Computed values

When rhombohedral TiTaCN(11-20) surface [R3m, rhombohedral] (4.6 Å thin film) is calculated with GGA-PBE, the DOS within ~0.2 eV of E_F is 0.475 states/eV per atom.
We ran r²SCAN on an atomically thin sheet of orthorhombic ordered NbS₁.₅Te₀.₅ [Pmn2₁, orthorhombic] (number of layers: 3) and found that its DOS within ~0.2 eV of E_F is 0.692 states/eV per atom.
We ran GGA-PBE on tetragonal CuO (copper oxide) [P4₂/mmc, tetragonal] and found that its DOS within ~0.2 eV of E_F is 0.554 states/eV per atom and its avg. Fermi velocity v_F is 2.984 10⁵ m/s.
When the (010) surface of Ni2GeSi [Pmc21] (17.2 Å film) is calculated with LDA, the DOS within ~0.2 eV of E_F is 0.441 states/eV per atom.
We ran GGA-PBEsol on tetragonal Ti₄CN₃(110) surface [P4/mmm, tetragonal] (6.3 Å thin film) and found that its DOS within ~0.2 eV of E_F is 0.338 states/eV per atom.
We ran GGA-PBEsol on orthorhombic TiNiGeV(100) surface [Pmn2₁, orthorhombic] (8.4 Å thin film) (remark: doubtful) and found that its DOS within ~0.2 eV of E_F is 1.020 states/eV per atom, its spin polarization near E_F is 3.83 % and its maximum local spin moment is 1.147 μB.
When hexagonal Pt₂Si is calculated with r²SCAN, the DOS within ~0.2 eV of E_F is 0.197 states/eV per atom.
When B2 RuAl(110) surface (10.5 Å thin film) is calculated with r²SCAN, the DOS within ~0.2 eV of E_F is 0.873 states/eV per atom.
We ran r²SCAN on tetragonal YRu₂Si₂ (yttrium ruthenium silicide) [I4/mmm, tetragonal] and found that its DOS within ~0.2 eV of E_F is 0.456 states/eV per atom.
We ran GGA-PBE on tetragonal intermetallic FeNi₂(100) surface [I4/mmm, tetragonal] (6.3 Å thin film) and found that its DOS within ~0.2 eV of E_F is 1.002 states/eV per atom, its spin polarization near E_F is -65.77 % and its maximum local spin moment is 2.941 μB.
We ran GGA-PBEsol on orthorhombic LiO₂(001) surface (3.9 Å thin film) and found that its DOS within ~0.2 eV of E_F is 0.579 states/eV per atom.
We ran r²SCAN on trigonal intermetallic Nb₂CoCuSn₂(11-20) surface [P3m1, trigonal] (6.5 Å thin film) and found that its DOS within ~0.2 eV of E_F is 0.755 states/eV per atom.
When hexagonal intermetallic BaSn₃(0001) surface [P6₃/mmc, hexagonal] (10.8 Å thin film) is calculated with PBE+D3(BJ) (remark: doubtful), the DOS within ~0.2 eV of E_F is 0.326 states/eV per atom.
When monoclinic ordered PdSi₀.₅Ge₀.₅(001) surface [P2₁, monoclinic] (21.4 Å thin film) is calculated with GGA-PBEsol, the DOS within ~0.2 eV of E_F is 0.357 states/eV per atom.
When orthorhombic PtPdGeSi(010) surface [Pmc2₁, orthorhombic] (6.1 Å thin film) is calculated with GGA-PBEsol, the DOS within ~0.2 eV of E_F is 0.436 states/eV per atom.
We ran GGA-PBEsol on the (110) surface of InBi [F-43m] (7.1 Å film) (remark: doubtful) and found that its DOS within ~0.2 eV of E_F is 0.127 states/eV per atom.
We ran PBE+D3(BJ) on trigonal intermetallic Cu₂Al₃(10-10) surface [P-3m1, trigonal] (10.8 Å thin film) (remark: doubtful: the k-mesh, or the interpolation on it, may be too coarse) and found that its DOS within ~0.2 eV of E_F is 0.377 states/eV per atom.
We ran r²SCAN on monoclinic Zr₄CN₃(010) surface [C2/m, monoclinic] (4.9 Å thin film) and found that its DOS within ~0.2 eV of E_F is 0.429 states/eV per atom.
We ran GGA-PBEsol on orthorhombic intermetallic RuFe₂(100) surface [Fmmm, orthorhombic] (7.2 Å thin film) and found that its DOS within ~0.2 eV of E_F is 1.381 states/eV per atom, its spin polarization near E_F is -10.64 % and its maximum local spin moment is 2.998 μB.
When B2 RhAl(110) surface (6.4 Å thin film) is calculated with GGA-PBEsol, the DOS within ~0.2 eV of E_F is 0.481 states/eV per atom.
When the (001) surface of tetragonal HfVGe (hafnium vanadium germanide) [I4/mmm, tetragonal] (21.6 Å thin film) is calculated with LDA, the DOS within ~0.2 eV of E_F is 0.652 states/eV per atom.
We ran r²SCAN on tetragonal In₅P₃Bi₂(100) surface [I-4m2, tetragonal] (6.6 Å thin film) and found that its DOS within ~0.2 eV of E_F is 0.134 states/eV per atom.
We ran GGA-PBE on Au [Fm-3m] and found that its DOS within ~0.2 eV of E_F is 0.292 states/eV per atom and its avg. Fermi velocity v_F is 13.27 10⁵ m/s.
When orthorhombic S(001) surface [Cmmm, orthorhombic] (15.5 Å thin film) is calculated with PBE+D3(BJ), the DOS within ~0.2 eV of E_F is 0.445 states/eV per atom.